Compound & Symmetry & Case & Method & Remark & Formation energy [eV] \\
\hline
BaSr2CaSe4 & P2/m & neutral Se vacancy (next to 2 Ba, 1 Ca and 3 Sr), 32-atom cell, from the pure elements & GAM & doubtful: it includes the strain energy of another functional's geometry & 3.85 \\